Computed values

| Formula | System | Method | WBI of the Ga–P bond to the leaving group | IAO charge on the central Ga atom [e] | IAO charge q(P) of the leaving atom [e] |
|---|---|---|---|---|---|
| the second transition state in the aqueous cleavage of the Ga-P bond of Ga(OH)2(H2O)-PH2 (a cluster model of GaP) by acid hydrolysis with H3O⁺ | 1 further explicit water, etchant at 1 mol/L, hydrolysis; at this point: Ga-P breaks | ωB97M-V/SMD//B3LYP-D4 | 0.06 | 1.43 | 0.05 |